Task: estimate the rVV10 result for a neutral Sn vacancy (next to 6 Se) in Sn2ZrSSe5 (Cm) (27-atom supercell, elemental reference states) (remark: doubtful: the cell, or its vacuum, may be too small for this result).
Answer: energy of formation 2.54 eV

Task: estimate the rev-vdW-DF2 result for CoNiCu (P4/nmm) (remark: doubtful: it includes the strain energy of another functional's geometry).
Answer: E_form 0.02 eV per atom

Q: What does HSE give for the (001) surface of WV2O6 (P42/mnm) (4.3 Å film) (remark: doubtful)?
A: The computed bandgap is 1.34 eV.

Task: estimate the r²SCAN result for substitutional Ag on the Rh site in AuPt9Rh2 (P4/mmm) (1 out of 4).
Answer: length of lattice vector a 3.945 Å, unit-cell parameter c 11.85 Å, average distance from the dopant site to its 12 nearest neighbors 2.796 Å and relative variation of the volume per atom 0.758 %